First-principles data

PBEsol predicts that monoclinic ordered Cs$_{0.5}$Na$_{0.5}$H$_{2}$N in No. 6 has a mean distance d$_{avg}$ of the 5 nearest atoms from the Na site of 2.369 angstrom.